| crystal | case | method | remark | log10 of the reaction probability per collision from the gas (300 °C, if the layer doesn't block it) |
|---|---|---|---|---|
| the reaction Ru(C6H6)(chd)* → Ru(cyclo[CCHCHCHCHCH])(chd)* + H* on Ru(10-15) precovered with 5.9 CO per nm² | 1.69 nm² cell, chd: 1,3-cyclohexadiene | harmonic transition-state theory on RPBE//rev-vdW-DF2 | any barrier to entering the layer is left out; may be too fast, as any rise to the separated fragments isn't counted | -8.9 |
| reaction MoH2(EtCp)2* → MoH2(cyclo[C(CH2CH2)CHCHCHCH])(EtCp)* + H* on Mo(110) precovered with 9.1 H per nm² | simulation cell of 1.75 nm² in the surface plane | harmonic transition-state theory on optB88-vdW//rev-vdW-DF2 | the same calculation in rev-vdW-DF2 missed its lab check on clean surfaces' barriers; may be too fast, as any rise to the separated fragments isn't counted | 0.0 |
| the reaction Rh(CH2CHCHCH2)(Cp)* → Rh(cyclo[CCHCHCHCH])(CH2CHCHCH2)* + H* on Rh(111) precovered with 1.9 (Cp) per nm² | 1.57 nm² cell | harmonic transition-state theory on rev-vdW-DF2 | this method missed its lab check on clean surfaces' barriers; may be too fast, as any rise to the separated fragments isn't counted | 0.0 |
| CH₃OH* dissociation to CH₂OH* and H* on the Ir(211) surface with 1.6 preadsorbed EtCp ligands per nm² | simulation cell of 1.82 nm² in the surface plane | harmonic transition-state theory on RPBE//rev-vdW-DF2 | the barrier may be too high, as the path starts above the reactants' lowest state; any barrier to entering the layer is left out | -7.2 |